{"compound": "Ta2Ge", "space_group": "Pnma", "system": "Si substituting for Ge, 1 in 8", "method": "DFT-r2SCAN", "length of lattice vector a [angstrom]": 6.793, "b [angstrom]": 3.520, "cell parameter along the c axis [angstrom]": 8.424, "mean dopant-site bond length (CN = 9) [angstrom]": 2.671, "change in cell volume per atom [%]": -0.460}
{"compound": "ordered Hf0.75Zr0.25CoNiZn", "space_group": "P-43m", "method": "r2SCAN+rVV10", "DOS within ~0.4 eV of EF [states/eV per atom]": 0.673, "enthalpy of mixing ΔH_mix from the F-43m end members ZrCoNiZn and HfCoNiZn [meV per atom]": 0.422}
{"compound": "Sc2AlNbO7(010) surface", "space_group": "Cm", "system": "13.3 Å slab", "method": "DFT-r2SCAN", "electron affinity [eV]": 2.36}
{"compound": "Ti3WGe4Si4", "space_group": "P2", "system": "substitutional niobium on the titanium site (next to 6 Ge, 4 Si, 2 Ti and 2 W), site fraction 1/6", "method": "PET-OMat-S (machine-learned potential)", "ΔE_sub [eV]": 0.26}
{"compound": "SnTeS4", "space_group": "Pmn21", "system": "sheet, 3 layers", "method": "rVV10", "cleavage energy Ecl [J/m2]": 0.38}
{"compound": "Ca3MgIn4", "space_group": "P4/mmm", "system": "(110) surface, 13.1 Å film", "method": "DFT-r2SCAN", "remark": "doubtful: the cell's symmetry or starting geometry may have kept it from a lower structure", "slab thickness between the outermost nuclei [angstrom]": 11.31}
{"compound": "Zr2InGa2", "space_group": "P4/mbm", "method": "DFT-HSE06", "DOS within ~0.4 eV of EF [states/eV per atom]": 0.354}
{"compound": "VAl2", "space_group": "Fddd", "method": "DFT-r2SCAN", "DOS within ~0.4 eV of EF [states/eV per atom]": 0.586}